DFT results

When N<sub>3</sub>NbO<sub>2</sub>Ti<sub>2</sub> (C2/m, No. 12) is calculated with r²SCAN, the ρ is 4.57 g/cc, the decomposition energy ΔE<sub>d</sub> (compound minus competing phases) is 11 meV/atom and the cohesion energy is 6.58 eV/atom. We ran r²SCAN on GaPt<sub>3</sub> (I4/mcm, No. 140) and found that its ρ is 18.16 g/cc, its decomposition energy ΔE<sub>d</sub> (compound minus competing phases) is -36 meV/atom, its cohesion energy is 5.45 eV/atom and its density of states at the Fermi energy is 0.53 per eV per atom. We ran r2SCAN+rVV10 on FeRbSe<sub>2</sub> (C2/c, No. 15) and found that its ρ is 4.28 g/cc, its decomposition energy ΔE<sub>d</sub> (compound minus competing phases) is -57 meV/atom and its cohesion energy is 3.72 eV/atom. When Nb2Bi (P4/nmm) is calculated with r²SCAN, the ρ is 9.51 g/cc, the cohesion energy is 5.08 eV/atom and the density of states at the Fermi energy is 0.673 per eV per atom.